Simulation summary

At the PBE+D2 level, a sheet of C [R-3m] (1 layer) shows a cleavage energy E<sub>cl</sub> of 0.33 J/m².

At the MACE-MPA-0+D3(BJ) (machine-learned potential) level, a nanosheet of epsilon-InSe [P-6m2] (number of layers: 3) shows a cleavage energy E<sub>cl</sub> of 0.28 J/m².

According to MACE-MPA-0+D3(BJ) (machine-learned potential), a nanosheet of hexagonal In<sub>2</sub>SeS [P6<sub>3</sub>mc] (number of layers: 3) has a cleavage energy E<sub>cl</sub> of 0.28 J/m².